At the DFT (PBEsol) level, Si4Ge3C in P-43m, no. 215 shows a DOS near EF (about ±0.4 eV) of 0.108 states/eV per atom and a mixing enthalpy with respect to F-43m SiC and F-43m SiGe of 258.3 meV per atom.

At the DFT (PBE) level, a neutral B interstitial defect in MoPt2Si3 in Pmc21, no. 26 (24-atom supercell) shows a DOS near EF (about ±0.4 eV) of 0.310 states/eV per atom.

At the DFT-LDA level, Sn substituting for Sb in CaZn2Sb2 in P-3m1, no. 164 (sublattice concentration 1/12) shows a DOS near EF (about ±0.4 eV) of 0.112 states/eV per atom.

According to optB88-vdW, Nb substituting for Ta (next to 3 C) in Ta4CN in P-3m1, no. 164 (sublattice concentration 1/16) has a DOS near EF (about ±0.4 eV) of 0.363 states/eV per atom.

According to DFT-LDA, KNi2In9 in P6/mmm has a DOS near EF (about ±0.4 eV) of 0.326 states/eV per atom.

At the r²SCAN+rVV10 level, Sn2S3Te in P3m1, no. 156 shows a DOS near EF (about ±0.4 eV) of 0.220 states/eV per atom.

At the DFT (PBEsol) level, NiSi2 in Fm-3m shows a DOS near EF (about ±0.4 eV) of 0.291 states/eV per atom.

According to DFT (PBEsol), Cd substituting for Li in LiFeP in P4/nmm, no. 129 (25% Cd substitution) has a DOS near EF (about ±0.4 eV) of 0.384 states/eV per atom.

At the DFT (PBE) level, the neutral Te vacancy (site 1 of 2) in a sheet of WTe2 (tungsten(IV) telluride) (36-atom supercell) shows a DOS near EF (about ±0.4 eV) of 0.256 states/eV per atom.

According to rev-vdW-DF2, Bi substituting for Te (site 2 of 2) in SnSTe in P3m1, no. 156 (sublattice concentration 1/8) has a DOS near EF (about ±0.4 eV) of 0.510 states/eV per atom.

According to rev-vdW-DF2, Sb substituting for Te (site 1 of 8) in WMo3Te8 in Pm, no. 6 (sublattice concentration 1/16) has a DOS near EF (about ±0.4 eV) of 0.356 states/eV per atom.

At the r2SCAN meta-GGA level, Bi substituting for Ge (site 5 of 5) in Ni8Ge5Si3 in Pm, no. 6 (sublattice concentration 1/10) shows a DOS near EF (about ±0.4 eV) of 0.328 states/eV per atom.

At the PBEsol+D3(BJ) level, SrAl4 in I4/mmm, no. 139 shows a DOS near EF (about ±0.4 eV) of 0.303 states/eV per atom.

According to r²SCAN+D3(BJ)-ATM, Zr substituting for Th in ThOs2B2 in Fddd, no. 70 (sublattice concentration 1/6) has a DOS near EF (about ±0.4 eV) of 0.330 states/eV per atom.

According to WC, Cu substituting for Ru (site 1 of 3) in Ru3Ir5 in Amm2, no. 38 (16.7% Cu substitution) has a DOS near EF (about ±0.4 eV) of 0.974 states/eV per atom.

According to DFT (PBE), Si2GeC in Ama2 has a DOS near EF (about ±0.4 eV) of 0.157 states/eV per atom and a mixing enthalpy with respect to Ama2 SiGe and Ama2 SiC of -121.2 meV per atom.

At the SCAN level, BaPtGe in P213, no. 198 shows a DOS near EF (about ±0.4 eV) of 0.261 states/eV per atom.

According to LDA (VWN), TaCrAlC in P-3m1, no. 164 (remark: doubtful: the average over energy may be far from the value at the Fermi level itself, and can even change the other way) has a DOS near EF (about ±0.4 eV) of 0.611 states/eV per atom.

At the PBE+D3 level, Cd2P3 in C2/m, no. 12 shows a DOS near EF (about ±0.4 eV) of 0.294 states/eV per atom.

At the DFT-LDA level, TaNb4N5 in Amm2, no. 38 shows a DOS near EF (about ±0.4 eV) of 0.121 states/eV per atom.

According to GFN1-xTB (tight binding), B substituting for Si (site 4 of 4) in SnSi4C3Ge2 in Cm, no. 8 (sublattice concentration 1/12) has a DOS near EF (about ±0.4 eV) of 0.101 states/eV per atom.

At the r2SCAN meta-GGA level, HfZrTi6Si8 in Cmmm, no. 65 shows a DOS near EF (about ±0.4 eV) of 0.508 states/eV per atom.

According to DFT (PBE), Fe4Ni in Fmmm, no. 69 has a DOS near EF (about ±0.4 eV) of 0.978 states/eV per atom, a spin polarization near EF of -6.15 % and a largest atomic spin magnetic moment of 2.438 μ_B.

At the DFT (PBEsol) level, N substituting for S in rock-salt scandium monosulphide (sublattice concentration 1/16) shows a DOS near EF (about ±0.4 eV) of 0.494 states/eV per atom.